Computed values

| Compound | Symmetry | Case | Method | Result |
|---|---|---|---|---|
| ilmenite-type CuVO3 | R-3 | Ti substituting for Cu, 1 in 8 | r2SCAN | net spin moment of the cell 3 μB; largest spin moment on one atom 0.786 μB |
| tetragonal Nb₂NaKO₆ | No. 123 | - | HSE06 | theoretical band gap 2.93 eV |